Calculated properties

Q: What does r2SCAN+SOC give for Ta substituting for Rh in CsCl-type RhIn [Pm-3m] (1 in 16)?
A: The DOS near E_F (about ±0.4 eV) is 0.501 states/eV per atom.

Task: estimate the HSEsol result for Ge incorporated on the Zn sublattice in La3Pd4Zn4 [#12] (1/12 substitution).
Answer: DOS near E_F (about ±0.4 eV) 0.443 states/eV per atom

Task: estimate the MS1 result for NbPd14Ag [#123].
Answer: DOS near E_F (about ±0.4 eV) 1.061 states/eV per atom

Task: estimate the DFT (r2SCAN) result for MgLa4Co [F-43m].
Answer: DOS near E_F (about ±0.4 eV) 1.045 states/eV per atom

Q: What does hybrid DFT (HSE06) give for a neutral Ca vacancy in CaMg2Au2 [#123] (30-atom simulation cell)?
A: The DOS near E_F (about ±0.4 eV) is 0.367 states/eV per atom.

Q: What does hybrid DFT (HSE06) give for a neutral Ta vacancy (site 1 of 3) in Ta5W3 [#123] (32-atom simulation cell)?
A: The DOS near E_F (about ±0.4 eV) is 0.786 states/eV per atom.

Task: estimate the hybrid DFT (HSE06) result for a neutral Ni vacancy (site 2 of 4) in Ti2Ni9Sb [#123] (48-atom simulation cell).
Answer: DOS near E_F (about ±0.4 eV) 0.304 states/eV per atom

Task: estimate the DFT (r2SCAN) result for neutral antisite Zr on the vanadium sublattice in Zr3V2C5 [#12] (30-atom simulation cell).
Answer: DOS near E_F (about ±0.4 eV) 0.351 states/eV per atom

Task: estimate the hybrid DFT (HSE06) result for neutral antisite Sc on the Zn sublattice in ScZrZn2 [#123] (32-atom simulation cell).
Answer: DOS near E_F (about ±0.4 eV) 0.582 states/eV per atom

Q: What does r2SCAN+SOC give for a neutral N vacancy (site 4 of 4) in TiW4CN4 [#38] (50-atom simulation cell)?
A: The DOS near E_F (about ±0.4 eV) is 0.370 states/eV per atom.

Q: What does DFT-PBEsol give for Zn incorporated on the Au sublattice in Pd2AuGa2 [#127] (1/6 substitution) (remark: doubtful)?
A: The DOS near E_F (about ±0.4 eV) is 0.270 states/eV per atom.

Q: What does DFT-PBEsol give for P incorporated on the B sublattice in Ba2Pd6BAs [#166] (1/4 substitution)?
A: The DOS near E_F (about ±0.4 eV) is 0.512 states/eV per atom.

Task: estimate the DFT (r2SCAN) result for As substituting for S in UOS [P4/nmm] (1 in 8) (remark: doubtful).
Answer: DOS near E_F (about ±0.4 eV) 0.677 states/eV per atom and DOS spin polarization near E_F 95.90 %

Q: What does DFT-PBEsol give for Ba8Sr6Ir [#148]?
A: The DOS near E_F (about ±0.4 eV) is 1.308 states/eV per atom.

Task: estimate the DFT-PBEsol result for Nb incorporated on the Ta sublattice (10-fold site) in Ta2Ni3 [#129] (1/16 substitution).
Answer: DOS near E_F (about ±0.4 eV) 0.532 states/eV per atom

Q: What does DFT (r2SCAN) give for Ni substituting for Fe in L12 FePd3 [Pm-3m] (1 in 8)?
A: The DOS near E_F (about ±0.4 eV) is 0.788 states/eV per atom, the DOS spin polarization near E_F is -46.54 %, the net spin magnetic moment per cell is 31.87 μB and the maximum local spin moment is 3.470 μB.

Task: estimate the DFT (r2SCAN) result for C substituting for N (next to 3 Ga and 1 In) in InGa3N3As [Cm] (1 in 12).
Answer: DOS near E_F (about ±0.4 eV) 0.093 states/eV per atom

Q: What does HSE12s give for HfPd9Bi2 [#123]?
A: The DOS near E_F (about ±0.4 eV) is 0.382 states/eV per atom.

Task: estimate the DFT (r2SCAN) result for In incorporated on the Si sublattice (site 3 of 4) in Ir3RhSi4 [#6] (1/16 substitution).
Answer: DOS near E_F (about ±0.4 eV) 0.355 states/eV per atom

Task: estimate the DFT-PBEsol result for Al incorporated on the Co sublattice (next to 4 Co, 2 Mn, 4 Ni and 2 Pt) in MnCo3PtNi3 [#25] (1/12 substitution).
Answer: DOS near E_F (about ±0.4 eV) 1.302 states/eV per atom, DOS spin polarization near E_F -24.92 %, net spin magnetic moment per cell 36.56 μB and maximum local spin moment 2.861 μB

Q: What does DFT-PBEsol give for La2PTe [#166]?
A: The DOS near E_F (about ±0.4 eV) is 0.418 states/eV per atom.

Task: estimate the AM05 result for Ag incorporated on the Au sublattice (site 4 of 4) in Au9CuIn2 [#123] (1/18 substitution).
Answer: DOS near E_F (about ±0.4 eV) 0.314 states/eV per atom

Task: estimate the SG4 result for Br incorporated on the S sublattice (site 7 of 7) in Mo3VS7Te [#6] (1/14 substitution).
Answer: DOS near E_F (about ±0.4 eV) 0.242 states/eV per atom

Task: estimate the DFT (LDA) result for a neutral Ge vacancy (site 7 of 13) in Sn3Ge13 [#8] (48-atom simulation cell) (remark: doubtful: a label or description may not fit the structure that was computed).
Answer: DOS near E_F (about ±0.4 eV) 0.176 states/eV per atom

Task: estimate the DFT (r2SCAN) result for Pt incorporated on the Ni sublattice (site 3 of 5) in Ni7Cu5 [#25] (1/21 substitution).
Answer: DOS near E_F (about ±0.4 eV) 0.867 states/eV per atom, DOS spin polarization near E_F -61.23 %, net spin magnetic moment per cell 11.99 μB and maximum local spin moment 0.705 μB

Task: estimate the hybrid DFT (HSE06) result for neutral interstitial O in YSc2GaN [#123] (30-atom simulation cell).
Answer: DOS near E_F (about ±0.4 eV) 0.331 states/eV per atom

Q: What does r2SCAN+rVV10 give for L12 Ni3Fe [Pm-3m]?
A: The DOS near E_F (about ±0.4 eV) is 0.606 states/eV per atom, the DOS spin polarization near E_F is -56.67 % and the maximum local spin moment is 3.187 μB.
Measurements on it find an ordered moment of 2.97 μB (Cu3Au type, for Fe, ordered, neutron diffraction).

Task: estimate the DFT-PBEsol result for neutral antisite Ti on the Ge sublattice in Ti3Ta2Ge3 [#193] (32-atom simulation cell).
Answer: DOS near E_F (about ±0.4 eV) 0.746 states/eV per atom

Q: What does DFT (r2SCAN) give for Bi incorporated on the Tl sublattice in thallium monotelluride (TlTe) [#15] (1/16 substitution)?
A: The DOS near E_F (about ±0.4 eV) is 0.138 states/eV per atom.

Task: estimate the DFT (r2SCAN) result for Co3Si3Ge [#8].
Answer: DOS near E_F (about ±0.4 eV) 0.702 states/eV per atom

Q: What does HISS give for Ag incorporated on the Ir sublattice in MoIr2Al [#123] (1/16 substitution)?
A: The DOS near E_F (about ±0.4 eV) is 0.249 states/eV per atom.

Task: estimate the AM05 result for Sn3Cu2Ag [#167].
Answer: DOS near E_F (about ±0.4 eV) 0.358 states/eV per atom